First-principles data

[DFT (r2SCAN)] Ga3Mn2 (P4/m): K_0 = 90 GPa
[DFT (PBEsol)] Mn3Ta3C (Fd-3m): K_0 = 271 GPa
[DFT (r2SCAN)] Co2K2O3 (C2/m): K_0 = 51 GPa
[DFT (r2SCAN)] BiAuO2 (P21/m): K_0 = 62 GPa
[r2SCAN+rVV10] CrPoI (P21/m): K_0 = 26 GPa
[r2SCAN+U] Ti2CrFeSi2O10 (C2): K_0 = 181 GPa
[DFT (r2SCAN)] OsBaO3 (Pm-3m), spin-restricted: K_0 = 202 GPa
[r2SCAN+U] LuCuO3 (C2/m): K_0 = 150 GPa
[r2SCAN+U] W2O5 (Pmma): K_0 = 212 GPa
[DFT (r2SCAN)] Al4Mn3WSi4 (C2): K_0 = 133 GPa
[DFT (r2SCAN)] MnNbC2 (R-3m): K_0 = 253 GPa
[r2SCAN+U+rVV10] MoBr2 (P21/c): K_0 = 30 GPa
[DFT (r2SCAN)] LiAsN2 (I-42d): K_0 = 113 GPa
[r2SCAN+D4] ScOBr (R-3m): K_0 = 42 GPa
[r2SCAN+U] MnCo2ZnO4 (Pmc21): K_0 = 138 GPa
[DFT (r2SCAN)] Al3Ni2Y (P6/mmm): K_0 = 123 GPa
[DFT (r2SCAN)] SnAt2 (P-3m1): K_0 = 10 GPa
[DFT (r2SCAN)] CoVScB6 (Pmma): K_0 = 255 GPa
[DFT (r2SCAN)] antiperovskite InEr3C: K_0 = 89 GPa
[DFT (r2SCAN)] MnAlSi (P4/nmm): K_0 = 187 GPa
[r2SCAN+rVV10] BAsO3 (R3): K_0 = 36 GPa
[DFT (r2SCAN)] Co12Pr2P7 (P-6): K_0 = 187 GPa
[DFT (PBEsol)] Al8Ni7Mg15O15 (P4/mmm): K_0 = 158 GPa
[r2SCAN+rVV10] Zr3CsF13 (R-3m): K_0 = 45 GPa
[DFT (r2SCAN)] Be2C (Fm-3m): K_0 = 207 GPa
[DFT (r2SCAN)] BaB8 (Im-3m): K_0 = 148 GPa
[DFT (r2SCAN)] Ti11S2 (C2/m): K_0 = 115 GPa
[r2SCAN+U+rVV10] Fe12CsSi16O48 (C2): K_0 = 57 GPa
[r2SCAN+rVV10] InLiTe2 (P-4m2): K_0 = 30 GPa
[r2SCAN+D4] Hf2Te (P-3m1): K_0 = 104 GPa
[DFT (r2SCAN)] WZrO4 (C2/m): K_0 = 167 GPa
[DFT (r2SCAN)] Mn2Ni2H (Cmce): K_0 = 137 GPa